formula & symmetry & theory & N(E) within ~0.2 eV of E$_F$ [states/eV per atom] \\
\hline
TaV$_4$CN$_4$ & P3m1, no. 156 & hybrid DFT (HSE06) & 0.254 \\